FrU(PO₄)₂ in P3̄m1, no. 164; r²SCAN+U; effective mass of conduction electrons within the a–b plane 2.7 m_e
C8H10N8O4Zn2 in C2/c; HSE; calculated E_gap 5.38 eV
CuMg2Se3 in P63/mcm; r²SCAN; width of the hyperbolic region 1.36 eV; average imaginary part of the interband relative permittivity (800–2500 nm) 3.4
YIn₂CrS₆ in R3, no. 146; r²SCAN; zz component of the Y electric-field-gradient tensor in its principal axis system 0.63 ×10²¹ V/m²; asymmetry parameter of the electric field gradient at Y 0.03; zz component of the Cr electric-field-gradient tensor in its principal axis system 0.032 ×10²¹ V/m²; asymmetry parameter of the electric field gradient at Cr 0.66; magnitude of the Cr quadrupole coupling constant 0.118 MHz; maximum chromium nuclear quadrupole resonance (NQR) frequency 0.063 MHz